r2SCAN+rVV10 run on pristine Co(0001), surface Co atom (bonded to H and 9 Co, and to B of the adsorbate; 0.1 Å above the adsorbate-free surface's top heavy atom; one of 2 alike) beside the adsorbed product of the step BH3 → BH2* + H*, surface coverage 1.19 nm⁻² (remark: the product may have lower forms) finished: Co–H bond length = 1.74 Å, shortest Co–Co bond length = 2.44 Å, length of the longest cobalt–cobalt bond = 2.50 Å, Co–B(ads) bond length = 2.13 Å